Simulation summary

YMgO (Cmce), neutral Mg vacancy, magnesium-rich environment; r²SCAN; E$_f$: 0.58 eV